Computed values

DD-r2SCANH gives ScRhZn4 (#216) a theoretical largest energy gap near the Fermi level of 0.570 eV and a theoretical energy gap between occupied and unoccupied states of 0.570 eV.

HSEsol predicts that Cd5S2Se2Te (#1) has a theoretical largest energy gap near the Fermi level of 1.115 eV and a theoretical energy gap between occupied and unoccupied states of 1.115 eV.

SOGGA11 predicts that a neutral vacancy on the nitrogen sublattice (site 2 of 4) in InAlN2 (#31) (supercell of 32 atoms) (remark: doubtful) has a theoretical largest energy gap near the Fermi level of 1.337 eV. In experiments on Al0.5In0.5N (alloy, wurtzite, P63mc), the optical gap is 2.56 eV (film, sputtered on sapphire, degenerate n-type 10^20-10^21 cm-3, Burstein-Moss shifted).

HSE06 predicts that a neutral Se vacancy (site 3 of 3) in Pb3SnSSe3 (Pmm2) (32-atom cell) has a theoretical largest energy gap near the Fermi level of 0.268 eV and a theoretical energy gap between occupied and unoccupied states of 0.268 eV.

LC-ωPBE gives Si5Ge4Sn (Cm) a theoretical largest energy gap near the Fermi level of 4.738 eV and a theoretical energy gap between occupied and unoccupied states of 4.738 eV.

PBEsol predicts that MoPO5 (#85) has a theoretical largest energy gap near the Fermi level of 2.189 eV and a theoretical energy gap between occupied and unoccupied states of 0.573 eV.

TPSSh predicts that Rb2Sr4Bi2O9F (#1) (closely spaced impurity pair) has a theoretical largest energy gap near the Fermi level of 1.687 eV and a theoretical energy gap between occupied and unoccupied states of 1.687 eV.

SCAN0 gives Bi substituting for Se (site 2 of 2) in CdZnSeTe (I212121) (1 in 8) a theoretical largest energy gap near the Fermi level of 0.733 eV and a theoretical energy gap between occupied and unoccupied states of 0.000 eV.

DSH gives Na substituting for Ca (site 2 of 3) in Ca3Gd4O9 (R3) (1 in 6) a theoretical largest energy gap near the Fermi level of 5.081 eV, a theoretical energy gap between occupied and unoccupied states of 0.275 eV, a cell spin magnetic moment of 55 μB and a largest local spin magnetic moment μ_spin of 6.992 μB.

LAK predicts that YTlP2Se6 (P21) has a theoretical largest energy gap near the Fermi level of 1.985 eV and a theoretical energy gap between occupied and unoccupied states of 1.985 eV.

HSE06 predicts that Te substituting for I (next to 2 Ca and 1 Sr) in a sheet of Sr2CaI6 (1 in 18) has a theoretical largest energy gap near the Fermi level of 2.691 eV, a theoretical energy gap between occupied and unoccupied states of 1.693 eV, a cell spin magnetic moment of 1 μB and a largest local spin magnetic moment μ_spin of 0.601 μB.

HSE06 gives NbVCo2Ge2 (Pm) a theoretical largest energy gap near the Fermi level of 1.526 eV and a theoretical energy gap between occupied and unoccupied states of 1.526 eV.